Simulation summary

ZnSiO3 in C2/m, (100) surface, 5.9 Å film
functional: DFT-PBE
theoretical smallest direct gap: 3.031 eV